{"formula": "Ag10In3SnSb2", "sg": "Pm, No. 6", "case": "neutral Sb vacancy defect (Vac_Sb) (next to 5 Ag, 2 In and 2 Sn), cell size N_atoms = 32", "xc": "vdW-DF-cx", "density of states N(E) averaged over approximately EF ± 0.4 eV [states/eV per atom]": 0.340}
{"formula": "NaSrBi", "sg": "P-62m, No. 189", "xc": "GW (G0W0@PBE)", "computed smallest valence-to-conduction band gap at the same k-point [eV]": 0.718}
{"formula": "MnBi2GeS6", "sg": "R3", "case": "neutral Bi vacancy (site 1 of 2), 30-atom cell", "xc": "AM05", "remark": "not the ground state; doubtful: the cells may differ in a second way, such as a distortion that only some of them made, so their differences needn't come from the stated change", "net μ_spin per cell [μB]": 10, "largest on-site spin moment [μB]": 3.950}
{"formula": "Cs2HgF5", "sg": "P4/mmm", "xc": "DFT (r2SCAN)", "lattice constant a [Å]": 6.378, "unit-cell edge length c [Å]": 4.592}